Ca2SnTe3 in P-3m1
functional: SCAN
CBM effective mass: 0.25 m_0